Simulation summary

tetragonal Ge3Si7 (space group No. 119) by HSE06 => calculated smallest valence-to-conduction band gap at the same k-point 0.935 eV, hole effective mass (harmonic mean over directions) 0.194 m_e